DFT results

In the lab, MgC2 (P42/mnm) shows a density of 2.1 g/cm³ (tetragonal). At the r2SCAN level, MgC2 (No. 136) shows a mass density of 2.09 g/cc and an energy above the lowest-energy combination of other phases of 323 meV/atom.
As measured, MoN (phase not stated) has a formation enthalpy of -17 kcal/mol. At the the RPA on formation and cohesion (on PBEsol's orbitals) level, WC-type MoN (P-6m2) shows a cohesive energy E_coh from ACFDT-RPA of 5.90 eV atom⁻¹ and a formation energy E_f at the RPA level of -0.28 eV atom⁻¹.